Computed values

Ca3MgCdSb2Te2 (R3m)
functional: r²SCAN+rVV10
density: 4.65 g/cm³
decomposition energy ΔEd (compound minus competing phases): 2 meV atom⁻¹
atomisation energy per atom: 3.52 eV/atom